{"formula": "Ti3PtN", "sg": "Cmcm", "xc": "r²SCAN+rVV10", "principal plasma energy ratio ħω_p,mid/ħω_p,max": 0.86, "solar-weighted absorptance of a planar surface [%]": 42, "T_vis (daylight, 10 nm thick film) [%]": 23, "Q_LSP (−ε′/ε″) at 1550 nm": 0.07, "reflectance at 1550 nm [%]": 69, "reflectivity difference ΔR between polarisations at λ = 1550 nm [points]": 20}
{"formula": "Bi2Ge2Se5", "sg": "P-3m1, No. 164", "xc": "r²SCAN+D4", "V/N [A^3/atom]": 26.4}
{"formula": "Ca2BiO4", "sg": "Pbam", "case": "(011) surface", "xc": "DFT (r2SCAN)", "WF [eV]": 3.94}
{"formula": "langasite-type La3Ga5SnO14(02-21) slab", "xc": "DFT (r2SCAN)", "surface formation energy [J/m^2]": 1.26}
{"formula": "LaMg4Ni", "sg": "Pmma, No. 51", "xc": "DFT (r2SCAN)", "phonon-limited resistivity at 300 K along the most conductive direction (r2SCAN, with any spin-orbit correction) [uOhm cm]": 34.09}
{"formula": "Al4SbAs3", "sg": "P-43m", "xc": "DD-r²SCANH with spin-orbit coupling", "calculated E_g [eV]": 1.44}
{"formula": "Mn3Zn11", "sg": "Immm", "case": "(012) surface", "xc": "DFT (r2SCAN)", "WF [eV]": 4.25}
{"formula": "Gd2AsO5", "sg": "P-1, No. 2", "xc": "hybrid DFT (HSE06)", "calculated E_g [eV]": 4.18}
{"formula": "LaAgOTe", "sg": "P4/nmm", "xc": "derived from AMSET without the carriers' screening of phonons (r²SCAN's bands fitted to HSE06's, with spin-orbit coupling), and from the phonons' Boltzmann equation (r²SCAN)", "peak p-type ZT at 900 K with the lattice thermal conductivity scaled from 300 K": 0.57}
{"formula": "ZrTe3", "sg": "P21/m", "xc": "r²SCAN+rVV10", "magnetic moment [μ_B/atom]": 0.00}
{"formula": "delafossite AgScO2", "sg": "R-3m", "xc": "DFT (r2SCAN)", "a-axis lattice thermal conductivity at 300 K (r2SCAN, phonon BTE) [W m-1 K-1]": 21.19, "b-axis lattice thermal conductivity at 300 K from the Boltzmann transport equation with r2SCAN [W m-1 K-1]": 21.19, "lattice contribution to the c-axis thermal conductivity at 300 K from Boltzmann transport theory at the r2SCAN level [W m-1 K-1]": 28.92, "Λ_50 at 300 K (phonon BTE, r2SCAN) [nm]": 45.7, "average lattice thermal conductivity κ_L at 300 K without isotope scattering (Boltzmann transport equation, r2SCAN) [W m-1 K-1]": 23.91, "τ_4ph⁻¹/τ_tot⁻¹ for heat-carrying modes (r2SCAN-BTE, T = 300 K) [%]": 16.0}
{"formula": "wurtzite gallium arsenide", "sg": "P63mc, No. 186", "xc": "a calculation of effective masses (r²SCAN on HSE06's structure, without spin-orbit coupling)", "absolute CBM offset between spin channels [eV]": 0.00, "interband spacing to the next-higher band at the electron band edge [eV]": 0.13, "smallest energy separation to the next band among states near the valence band maximum [eV]": 0.00, "smallest principal effective mass of holes [m0]": 0.48, "m_h* along the heaviest direction [m0]": 0.80, "abs(E_v↑ − E_v↓) [eV]": 0.00, "measured": "GaAs (zinc blende, F-43m): hole mass 0.5 m_e"}
{"formula": "full-Heusler Ni2MnSn", "xc": "DFT (r2SCAN)", "magnetic moment [μ_B/atom]": 1.11, "measured": "saturation moment per atom 1.02 μB"}
{"formula": "brownmillerite Sr2In2O5", "xc": "TASK", "calculated E_g [eV]": 2.43}
{"formula": "BaMg3SiN4", "sg": "Cm", "xc": "r²SCANh", "calculated E_g [eV]": 3.00, "measured": "BaMg3SiN4 (P-1): band gap 4.0 eV (approximate)"}
{"formula": "Ba8In8O19", "sg": "Cm, No. 8", "xc": "hybrid DFT (HSE06)", "calculated E_g [eV]": 2.51}
{"formula": "NiAs2O4", "sg": "P42/mbc", "xc": "DFT (r2SCAN)", "V/N [A^3/atom]": 13.7}
{"formula": "Sc3Ni3Zn(130) slab", "sg": "Cmcm, No. 63", "case": "no spin", "xc": "DFT (r2SCAN)", "surface formation energy [J/m^2]": 1.55}
{"formula": "Rb2HgSnTe4", "sg": "I-42m", "xc": "strained cells' stresses (r²SCAN)", "longitudinal modulus C_L as entered in AMSET [GPa]": 30}
{"formula": "Al11O15N(110) slab", "sg": "P1, No. 1", "xc": "DFT (r2SCAN)", "remark": "may be polar", "surface formation energy [J/m^2]": 1.86}
{"formula": "B2 RhGa", "sg": "Pm-3m, No. 221", "xc": "DFT (r2SCAN)", "r2SCAN resistivity of a square wire of width 8 nm at 300 K, including any spin-orbit correction [uOhm cm]": 38.3, "τ_Drude (300 K, r2SCAN, SOC-corrected where applicable) [fs]": 13.7, "ρ_ph(77 K) from Ziman's formula (r2SCAN, with any SOC correction) [uOhm cm]": 2.35, "ω_p (r2SCAN + SOC correction, if any) [eV]": 5.28, "(1/ρ)(dρ/dT) of the phonon-limited resistivity at 300 K in r2SCAN with any SOC correction [% per K]": 0.352, "ratio of worst-direction to best-direction resistivity in r2SCAN, after any SOC correction": 1.00}
{"formula": "PdCd", "sg": "P4/mmm", "xc": "DFT (r2SCAN)", "mass per unit volume [g/cm3]": 10.75, "energy above the lowest-energy combination of other phases [meV atom⁻¹]": -51, "cohesive energy per atom [eV atom⁻¹]": 3.05, "Fermi-level density of states [per eV per atom]": 0.23}
{"formula": "orthorhombic praseodymium gallate", "xc": "G₀W₀@r²SCAN", "remark": "4f levels left out", "calculated G0W0 direct quasiparticle gap [eV]": 6.16}
{"formula": "Y2BC2", "sg": "I4/mmm", "case": "(110) surface", "xc": "DFT (r2SCAN)", "surface formation energy [J/m^2]": 1.20}
{"formula": "CaCu4In", "sg": "F-43m", "xc": "DFT (r2SCAN)", "frequency of the highest optical mode at q = 0 neglecting LO–TO splitting [cm⁻¹]": 249, "frequency of the lowest-lying optical mode [cm⁻¹]": 105, "frequency of Ca vibrating in phase with its periodic images [cm⁻¹]": 210.8}
{"formula": "SrIn2P2", "sg": "P63/mmc", "xc": "hybrid DFT (HSE06)", "calculated E_g (direct) [eV]": 0.97, "calculated E_g (with SOC) [eV]": 0.96, "mass per unit volume [g/cm3]": 4.79, "energy above the lowest-energy combination of other phases [meV atom⁻¹]": -61}
{"formula": "Sm2MnRhO6", "sg": "P-1, No. 2", "case": "element: O", "xc": "harmonic phonons in HSE06 (with PBEsol+U's Born charges)", "one-dimensional root-mean-square displacement of oxygen at 0 K (HSE06) [angstrom]": 0.0541, "one-dimensional root-mean-square displacement of oxygen at 298 K (HSE06) [angstrom]": 0.076}
{"formula": "Nb2VC2", "sg": "R3m, No. 160", "xc": "DFT (r2SCAN)", "mass per unit volume [g/cm3]": 7.18, "energy above the lowest-energy combination of other phases [meV atom⁻¹]": 63, "cohesive energy per atom [eV atom⁻¹]": 7.14, "Fermi-level density of states [per eV per atom]": 0.42}
{"formula": "CuPt-ordered GaAs0.5P0.5", "xc": "DD-r²SCANH with spin-orbit coupling", "energy by which the lowest direct gap exceeds the band gap with the DD-r2SCANH functional [eV]": 0.00}
{"formula": "LiSiB", "sg": "P63mc, No. 186", "xc": "r²SCAN+rVV10", "calculated E_g [eV]": 0.94}
{"formula": "Hf2NiAs", "sg": "P21/m, No. 11", "xc": "Meep, on r²SCAN+rVV10", "193 nm extinction ratio as a wire-grid polarizer [dB]": 25.4, "optical transmission through the wire-grid polarizer (WGP) at 193 nm [%]": 30}
{"formula": "Cu3In2GaSe6(11-2) slab", "sg": "C2, No. 5", "xc": "DFT (r2SCAN)", "surface formation energy [J/m^2]": 0.44}